Simulation summary

With DFT (r2SCAN), we obtain for MgAg₄P₂ (P4₂/mnm, no. 136) a ΔEf of 0.0 eV/atom.
With DFT-PBEsol, we obtain for Hf₂MoGa₂ (P4/mbm, no. 127) a ΔEf of -0.4 eV/atom.
With SevenNet-l3i5 (machine-learned potential), we obtain for Ca4SbBr5 (C2/m) a ΔEf of -1.9 eV/atom.
With DFT-PBEsol, we obtain for Mg4CdHgCu2Se8 (Pm) a ΔEf of -0.7 eV/atom.
Calculations on ZrI2 (P-3m1) with HSE06+D3(BJ) (remark: doubtful: it includes the strain energy of another functional's geometry) yield a ΔEf of -1.2 eV/atom. Measurements on ZrI2 (phase not stated) find a formation enthalpy of -259 kJ/mol (298 K).
Calculations on NbCrB₂ (Amm2, no. 38) with SCAN (remark: doubtful: it includes the strain energy of another functional's geometry) yield a ΔEf of -0.5 eV/atom.
Calculations on Zr₂Pb (I4/mcm, no. 140) with DFT-PBEsol yield a ΔEf of -0.2 eV/atom.
Calculations on LiTaIrAl (F4̄3m, no. 216) with SCAN+rVV10 yield a ΔEf of -0.8 eV/atom.
With rev-vdW-DF2, we obtain for ZrMoS₂Te₂ (P6̄m2, no. 187) a ΔEf of -0.9 eV/atom.
Calculations on AuScTe2 (I-42d) with hybrid DFT (HSE06) yield a ΔEf of -0.7 eV/atom.
Calculations on BaSr4Ca4 (I4/mmm) with DFT (r2SCAN) yield a ΔEf of 0.0 eV/atom.
Calculations on CsRbLi₂GeO₄ (P1̄, no. 2) with DFT (r2SCAN) yield a ΔEf of -2.0 eV/atom.